{"compound": "gas-phase dissociative ionization e⁻ + Ru(cod)(CO) → Ru(CO)⁺ + cod + 2 e⁻", "system": "cod: 1,5-cyclooctadiene", "method": "ωB97M-V//ωB97X-D3(BJ)", "remark": "not checked against measurements; far from the other functionals", "Eth (thermochemical, 0 K) [eV]": 9.88}
{"compound": "VH⁺ + O + 2e⁻ channel in electron ionization of gaseous V(O)H", "method": "r2SCAN-D4//ωB97X-D3(BJ)", "remark": "not checked against measurements", "Eth (thermochemical, 0 K) [eV]": 13.71}
{"compound": "reaction TaH2Cl(g) + e⁻ → TaH2⁺(g) + Cl⁻(g) + e⁻", "method": "B2GP-PLYP-D3(BJ)//ωB97X-D3(BJ)", "remark": "not checked against measurements", "Eth (thermochemical, 0 K) [eV]": 9.10}
{"compound": "AlI⁺ + Cl + 2e⁻ channel in electron ionization of gaseous AlClI", "method": "ωB97M-V//ωB97X-D3(BJ)", "remark": "not checked against measurements", "Eth (thermochemical, 0 K) [eV]": 11.72}
{"compound": "gas-phase ion-pair formation e⁻ + Nb(NtBu)(OH)2 → Nb(OH)2⁻ + NtBu⁺ (rearranged) + e⁻", "method": "B2GP-PLYP-D3(BJ)//ωB97X-D3(BJ)", "remark": "not checked against measurements; spin-contaminated", "Eth (thermochemical, 0 K) [eV]": 11.11}
{"compound": "gas-phase ion-pair formation e⁻ + ZnMe(dmp) → Zn(dmp)⁺ + CH3⁻ + e⁻", "system": "dmp: 3-dimethylaminopropyl", "method": "r2SCAN-D4//ωB97X-D3(BJ)", "remark": "not checked against measurements", "Eth (thermochemical, 0 K) [eV]": 8.82}
{"compound": "gas-phase ion-pair formation e⁻ + SnCpMe3 → SnMe3⁺ + Cp⁻ + e⁻", "method": "B2GP-PLYP-D3(BJ)//ωB97X-D3(BJ)", "remark": "not checked against measurements", "Eth (thermochemical, 0 K) [eV]": 7.02}
{"compound": "the gas-phase dissociative ionization e⁻ + ZnH2 → ZnH + H⁺ + 2 e⁻", "method": "ωB97M-V//ωB97X-D3(BJ)", "remark": "not checked against measurements", "Eth (thermochemical, 0 K) [eV]": 16.83}
{"compound": "gas-phase dissociative ionization e⁻ + Rh(Me-amd)(CO) → Rh(Me-amd) + CO⁺ + 2 e⁻", "system": "Me-amd: N,N'-dimethylacetamidinato", "method": "r2SCAN-D4//ωB97X-D3(BJ)", "remark": "not checked against measurements; a ground state's spin is unsure", "Eth (thermochemical, 0 K) [eV]": 16.69}
{"compound": "the gas-phase dissociative electron attachment e⁻ + Mo(NtBu)Me → MoMe⁻ + NtBu", "method": "B2GP-PLYP-D3(BJ)//ωB97X-D3(BJ)", "remark": "not checked against measurements; spin-contaminated", "Eth (thermochemical, 0 K) [eV]": 4.00}
{"compound": "gas-phase ion-pair formation e⁻ + AlMe3(SMe2) → AlMe2(SMe2)⁺ + CH3⁻ + e⁻", "method": "CCSD(T)//ωB97X-D3(BJ)", "remark": "not checked against measurements", "Eth (thermochemical, 0 K) [eV]": 8.48}
{"compound": "gas-phase dissociative ionization e⁻ + S(OMe)2 → S(OMe) + OCH3⁺ (rearranged) + 2 e⁻", "method": "r2SCAN-D4//ωB97X-D3(BJ)", "remark": "not checked against measurements", "Eth (thermochemical, 0 K) [eV]": 9.94}
{"compound": "dissociative electron capture by gaseous CF3CH2I to form atomic fluorine and CH2ICF2⁻ (a loose cluster of fragments)", "system": "parent molecule: 1,1,1-trifluoro-2-iodoethane", "method": "PBE0-D3(BJ)//ωB97X-D3(BJ)", "remark": "not checked against measurements", "Eth (thermochemical, 0 K) [eV]": 1.70}
{"compound": "the gas-phase dissociative ionization e⁻ + BEtCl → BCl + C2H5⁺ + 2 e⁻", "method": "CCSD(T)//ωB97X-D3(BJ)", "remark": "not checked against measurements", "Eth (thermochemical, 0 K) [eV]": 10.57}
{"compound": "gas-phase ion-pair formation e⁻ + SiF3(dmae) → SiF3⁻ + dmae⁺ (rearranged) + e⁻", "system": "dmae: 2-dimethylaminoethoxo", "method": "PBE0-D3(BJ)//ωB97X-D3(BJ)", "remark": "not checked against measurements", "Eth (thermochemical, 0 K) [eV]": 7.99}
{"compound": "electron-attachment-induced ligand dissociation of gaseous Ni(CO)3(py) into Ni(CO)3⁻ and py", "system": "py: pyridine", "method": "ωB97M-V//ωB97X-D3(BJ)", "remark": "not checked against measurements; the double hybrid and the other functionals disagree", "Eth (thermochemical, 0 K) [eV]": -0.24}
{"compound": "gas-phase dissociative ionization e⁻ + AsCl2(NHtBu) → AsCl2 + NHtBu⁺ (rearranged) + 2 e⁻", "method": "PBE0-D3(BJ)//ωB97X-D3(BJ)", "remark": "not checked against measurements", "Eth (thermochemical, 0 K) [eV]": 7.68}
{"compound": "gas-phase dissociative electron attachment e⁻ + SnH(OMe) → Sn(OMe) + H⁻", "method": "B2GP-PLYP-D3(BJ)//ωB97X-D3(BJ)", "remark": "not checked against measurements", "Eth (thermochemical, 0 K) [eV]": 2.07}
{"compound": "WO2⁻ + I dissociation channel of electron attachment to an isolated WO2I molecule", "method": "r2SCAN-D4//ωB97X-D3(BJ)", "remark": "not checked against measurements; includes a large, rough spin-orbit shift", "Eth (thermochemical, 0 K) [eV]": 1.47}
{"compound": "dissociative ionization of gaseous BBr2I into BBr2 + I⁺ + 2 e⁻ by electron impact", "method": "ωB97M-V//ωB97X-D3(BJ)", "remark": "not checked against measurements", "Eth (thermochemical, 0 K) [eV]": 13.71}
{"compound": "gas-phase ion-pair formation e⁻ + MoCl(NCMe)2 → Mo(NCMe)2⁺ + Cl⁻ + e⁻", "system": "NCMe: acetonitrile", "method": "B2GP-PLYP-D3(BJ)//ωB97X-D3(BJ)", "remark": "not checked against measurements", "Eth (thermochemical, 0 K) [eV]": 4.78}
{"compound": "gas-phase dissociative electron attachment e⁻ + Ta(NtBu)(NH2)3 → Ta(NtBu)(NH2)2 + NH2⁻", "method": "B2GP-PLYP-D3(BJ)//ωB97X-D3(BJ)", "remark": "not checked against measurements", "Eth (thermochemical, 0 K) [eV]": 3.82}
{"compound": "the gas-phase dissociative ionization e⁻ + VOCl2 → VCl2 + O⁺ + 2 e⁻", "method": "r2SCAN-D4//ωB97X-D3(BJ)", "remark": "not checked against measurements", "Eth (thermochemical, 0 K) [eV]": 19.93}
{"compound": "gas-phase dissociative electron attachment e⁻ + Si(CH2Ph)(OMe)3 → Si(CH2Ph)(OMe)2 + OCH3⁻", "method": "ωB97M-V//ωB97X-D3(BJ)", "remark": "not checked against measurements", "Eth (thermochemical, 0 K) [eV]": 3.81}
{"compound": "reaction La(SH)3(g) + e⁻ → La(SH)2(g) + SH⁻(g)", "method": "PBE0-D3(BJ)//ωB97X-D3(BJ)", "remark": "not checked against measurements", "Eth (thermochemical, 0 K) [eV]": 1.81}
{"compound": "gas-phase dissociative ionization e⁻ + TeMe(NCO) → TeMe + NCO⁺ + 2 e⁻", "method": "CCSD(T)//ωB97X-D3(BJ)", "remark": "not checked against measurements", "Eth (thermochemical, 0 K) [eV]": 14.26}
{"compound": "TaF⁺ + H + 2e⁻ channel in electron ionization of gaseous TaHF", "method": "PBE0-D3(BJ)//ωB97X-D3(BJ)", "remark": "not checked against measurements; a ground state's spin is unsure", "Eth (thermochemical, 0 K) [eV]": 10.37}
{"compound": "gas-phase dissociative electron attachment e⁻ + AlH(iPr) → AlH⁻ + iPr", "method": "ωB97M-V//ωB97X-D3(BJ)", "remark": "not checked against measurements", "Eth (thermochemical, 0 K) [eV]": 1.33}
{"compound": "dissociative electron capture by gaseous RhF(NH2) to form the RhF⁻ anion and neutral NH2", "method": "PBE0-D3(BJ)//ωB97X-D3(BJ)", "remark": "not checked against measurements; a ground state's spin is unsure", "Eth (thermochemical, 0 K) [eV]": 1.58}
{"compound": "gas-phase dissociative electron attachment e⁻ + GeMeBr3 → GeBr3 + CH3⁻", "method": "ωB97M-V//ωB97X-D3(BJ)", "remark": "not checked against measurements", "Eth (thermochemical, 0 K) [eV]": 3.12}
{"compound": "gas-phase dissociative ionization e⁻ + Co(acac)2 → Co(acac)⁺ + acac + 2 e⁻", "system": "acac: acetylacetonato", "method": "B2GP-PLYP-D3(BJ)//ωB97X-D3(BJ)", "remark": "not checked against measurements", "Eth (thermochemical, 0 K) [eV]": 11.29}
{"compound": "gas-phase ion-pair dissociation e⁻ + N2H → NH⁻ + N⁺ + e⁻", "system": "parent molecule: diazenyl radical", "method": "ωB97M-V//ωB97X-D3(BJ)", "remark": "not checked against measurements; the neutral has a lower form", "Eth (thermochemical, 0 K) [eV]": 20.28}